Calculated properties

Q: What does HSE06 give for Zn2AsN3 (Cmc21)?
A: The magnetic moment is 0.00 μB per atom.

Task: estimate the r²SCAN result for hexagonal Mg₄Sr₂Si₃ (P-62m).
Answer: formation energy -0.40 eV per atom

Task: estimate the PBEsol result for cubic PdNb₆As (Pm-3).
Answer: volume 16.7 Å³ per atom

Task: estimate the r2SCAN+rVV10 result for cubic VK₃S₄ (I-43m).
Answer: formation energy -1.34 eV per atom

Task: estimate the HSE06 result for trigonal Hg₂PbF₆ (P-3m1).
Answer: computed least direct gap 3.87 eV

Task: estimate the isotropic Eliashberg theory in PBEsol result for Au2HgTl2Bi (R3m).
Answer: superconducting temperature by isotropic Eliashberg theory 1.3 K

Task: estimate the r²SCAN result for tetragonal TaTe₄ (P4/mcc).
Answer: magnetic moment 0.00 μB per atom

Task: estimate the r²SCAN result for Hg2P2Se6 (P-1).
Answer: density-of-states mass of the electrons 0.47 mₑ, electron mass in the lightest direction 0.18 mₑ, electron mass in the heaviest direction 0.90 mₑ, electrons' distance to the next band at their edge 0.56 eV, density-of-states mass of the holes 1.38 mₑ and hole mass in the lightest direction 0.30 mₑ

Task: estimate the r2SCAN+rVV10 result for Cd3Se2Br2 (P-4m2).
Answer: magnetic moment 0.00 μB per atom

Task: estimate the r2SCAN, averaged at 300 K result for orthorhombic NbTaSe₂Br₂ (Pmn2₁).
Answer: mean hole mass 0.77 mₑ

Task: estimate the rev-vdW-DF2 result for monoclinic Na₂AsS₂Cl (Pc).
Answer: density 2.65 g/cm³ and energy above competing phases 21 meV/atom

Task: estimate the r²SCAN result for KNa2PO4 (P21/m).
Answer: electronic permittivity 2.31

Task: estimate the r2SCAN+rVV10 result for orthorhombic CdBaTe₂ (Pnma).
Answer: magnetic moment 0.00 μB per atom

Q: What does r²SCAN give for monoclinic Ga₂BaGe₂O₈ (C2/c)?
A: The formation energy is -2.20 eV per atom.

Q: What does r²SCAN give for CaRhAsF (P4/nmm)?
A: The magnetic moment is 0.00 μB per atom.

Task: estimate the r2SCAN+rVV10 result for cubic CdAgSb (F-43m).
Answer: formation energy 0.01 eV per atom